Computed values

Within PET-OMat-S (machine-learned potential), Ti2GaAl (Pmm2) (uniaxial [100] strain of -1.5%) is found to have a strain energy of 1.481 meV atom⁻¹ and a uniaxial stress σ (positive in tension) of -1.995 GPa.
Within r2SCAN, ZrTiN2 (P-6m2) (started as P-6m2) is found to have a formation energy of -1.8 eV per atom.
Within SevenNet-l3i5 (machine-learned potential), In2GaAlS6 (R3) is found to have a formation energy of -0.6 eV per atom.
ZrPt3Si3Ge (Pm) (-2% (001) biaxial strain) was studied in PBEsol, where its cell length a equals 5.544 Å, its cell length b equals 3.750 Å, its lattice constant c equals 6.100 Å, its mass per unit volume equals 11.10 g/cc, its average nearest-neighbor distance ⟨dNN⟩ equals 2.465 Å and its shortest Zr–neighbor distance in the first coordination shell equals 2.605 Å.
Within PBEsol, fluorite-type CoSi2 (shear strain of +2.25% between the [110] and [001] directions) is found to have a DOS near EF (about ±0.2 eV) of 0.354 states/eV per atom and an average electron speed at the Fermi level of 7.267 10⁵ m/s.
Within PBE+U, SrCuMnF6 (P-31c) is found to have a volume per atom of 15 A^3/atom.
MnAl2Te4 (Fmm2) was studied in PBE, where its net magnetization equals 0.0 Bohr magnetons per atom.
Within HSE06@PBE, Ga2AlP3 (I-4m2) is found to have a calculated minimum direct band gap of 2.506 eV.
Fe5Co2MnNi2 (P4/mmm) (at 6 GPa) was studied in PBE, where its volume per atom equals 11 A^3/atom.
Within PW91, a two-dimensional (2D) nanosheet of CdPb5O6 (uniaxial strain of +1% in the sheet plane, transverse to the shortest primitive vector, no Poisson relaxation) is found to have an electron affinity χ of 2.3 eV.
Within PBE, Sr2ZnMoO6 (Fm-3m) is found to have a cell length a of 8.018 Å, a mass per unit volume of 5.574 g/cc, an average nearest-neighbor distance ⟨dNN⟩ of 2.122 Å, a shortest Mo–neighbor distance in the first coordination shell of 1.923 Å and a distance from molybdenum to the furthest atom in its first coordination sphere of 1.923 Å.
Within PBEsol, PtPdMn2 (C2/m) (remark: not the ground state) is found to have a mean bond length between the Mn site and its 12 nearest neighbours of 2.737 Å.